1. yttrium hexaboride (Pm-3m), -2% biaxial strain in the (110) plane: DFT-PBEsol N(E) within ~0.2 eV of EF 0.117 states/eV per atom, E_strain 7.640 meV atom⁻¹, average in-plane normal stress (+ tensile, − compressive) -6.492 GPa